Calculated properties

GGA-PBEsol run on Ga3 In1 N2 Sb2 (space group R3m, No. 160), (11-20) facet, 9.5 Å thick finished: density of electronic states g(E) within roughly 0.2 eV on either side of the Fermi level = 0.076 states/eV per atom
vdW-DF-cx run on NiSnBi, (11-20) film, about 8 Å thick (on the ordered crystal's own axes), with In for the outermost Sn finished: density of electronic states g(E) within roughly 0.2 eV on either side of the Fermi level = 0.692 states/eV per atom
r2SCAN meta-GGA run on Au3 Mg1 Pd3 (space group P6_3/m, No. 176), (10-11) facet, 7.6 Å thick finished: density of electronic states g(E) within roughly 0.2 eV on either side of the Fermi level = 0.313 states/eV per atom
r2SCAN meta-GGA run on Co1 Ru1 Si2 Ti2 (space group Pmn2_1, No. 31), (1 0 0) facet, 5.7 Å thick finished: density of electronic states g(E) within roughly 0.2 eV on either side of the Fermi level = 0.457 states/eV per atom
PBEsol+SOC run on XA-type Mn2CoGa, (1 1 0) facet, 4.0 Å thick finished: density of electronic states g(E) within roughly 0.2 eV on either side of the Fermi level = 0.664 states/eV per atom, maximum local spin moment = 3.716 μ_B, maximum on-site orbital magnetic moment (absolute value) = 0.061 μ_B
SOGGA run on C2 Hf3 N3 Zr2 (space group I4mm, No. 107), (1 1 0) facet, 4.6 Å thick finished: density of electronic states g(E) within roughly 0.2 eV on either side of the Fermi level = 0.417 states/eV per atom
r²SCAN+rVV10 run on Co4 Ru1 Zr5 (space group P4/mmm, No. 123), (1 1 0) facet, 6.7 Å thick finished: density of electronic states g(E) within roughly 0.2 eV on either side of the Fermi level = 0.703 states/eV per atom, near-EF spin polarization = -15.75 %, maximum local spin moment = 1.504 μ_B
SOGGA run on Ni3 Pt1 (space group I4/mmm, No. 139), (1 0 0) facet, 9.0 Å thick finished: density of electronic states g(E) within roughly 0.2 eV on either side of the Fermi level = 1.656 states/eV per atom, near-EF spin polarization = -70.11 %, maximum local spin moment = 0.786 μ_B
mBEEF run on In2 Rh1 (space group Fm-3m, No. 225) finished: density of electronic states g(E) within roughly 0.2 eV on either side of the Fermi level = 0.499 states/eV per atom, mean carrier speed at the Fermi energy = 8.760 10⁵ m/s
HSE06 hybrid DFT run on MgVGe (space group P4/nmm) finished: density of electronic states g(E) within roughly 0.2 eV on either side of the Fermi level = 0.422 states/eV per atom
rev-vdW-DF2 run on Cu2 Ir1 Sc4 Zn1 (space group R-3m, No. 166), (10-10) facet, 4.0 Å thick finished: density of electronic states g(E) within roughly 0.2 eV on either side of the Fermi level = 1.009 states/eV per atom
HSE06 hybrid DFT run on Ge1 Y1 (space group Pnma, No. 62), (1 0 0) facet, 11.8 Å thick finished: density of electronic states g(E) within roughly 0.2 eV on either side of the Fermi level = 0.535 states/eV per atom
GGA-PBEsol run on Ag4 Al2 La1, thin (100)-oriented layer, ~10 Å thick, indexed on the ordered crystal's axes, outermost Ag replaced by Cu (remark: doubtful) finished: density of electronic states g(E) within roughly 0.2 eV on either side of the Fermi level = 0.508 states/eV per atom
GGA-PBEsol run on Ga1 Pd2 Sr2 (space group Fdd2, No. 43) finished: density of electronic states g(E) within roughly 0.2 eV on either side of the Fermi level = 0.527 states/eV per atom, Hill shear modulus = 24.91 GPa, Hill Young's modulus EH = 65.05 GPa, Poisson's ratio from the Hill-averaged bulk and shear moduli = 0.305, isotropic aggregate VP = 3.710 km/s, S-wave velocity of the polycrystalline material = 1.964 km/s
GGA-PBEsol run on Ge1 O1 Zr3 (space group Cmcm, No. 63), (1 0 0) facet, 3.5 Å thick finished: density of electronic states g(E) within roughly 0.2 eV on either side of the Fermi level = 0.657 states/eV per atom
GGA-PBEsol run on AuAg2Sn (space group I-4m2) finished: density of electronic states g(E) within roughly 0.2 eV on either side of the Fermi level = 0.237 states/eV per atom, mean carrier speed at the Fermi energy = 9.392 10⁵ m/s, Hill shear modulus = 21.03 GPa, Hill Young's modulus EH = 59.23 GPa, elastic stiffness coefficient c11 = 131.7 GPa, elastic stiffness coefficient c12 = 81.89 GPa